Calculated properties

PBEsol gives a (10-10)-oriented film of Zr6CO2 (about 15 Å thick (on the ordered crystal's own axes), with N for the outermost O) an average nearest-neighbour interatomic distance of 2.222 Å, a thickness between the outermost atoms of 12.84 Å and a nearest-neighbour separation between a substitutional atom and the host film of 2.091 Å.